Crystal & Symmetry & Functional & Heat of formation [eV atom⁻¹] \\
\hline
ordered Sc$_{5}$Ge$_{1.5}$Si$_{1.5}$ & P$\bar{6}$2m, no. 189 & r2SCAN meta-GGA & -0.86 \\
BaNpO$_{6}$Pr & P$\bar{3}$1c, no. 163 & r2SCAN meta-GGA & -3.09 \\